Compound & Symmetry & Case & Functional & Calculated direct gap E$_g$^dir [eV] \\
\hline
cesium silver indium chloride double perovskite & - & - & HSE06 hybrid DFT & 2.62 \\
Cs$_3$Nb$_2$AsSe$_{11}$ & Cc & on the r2SCAN+rVV10 structure & DD-r2SCANH with spin-orbit coupling & 2.38 \\